Calculated properties

HfNbB4 in Pmmm, #47 by RPBE (remark: doubtful: it includes the strain energy of another functional's geometry) => ΔH_mix relative to HfB2 (P6/mmm) and NbB2 (P6/mmm) 4.62 meV atom⁻¹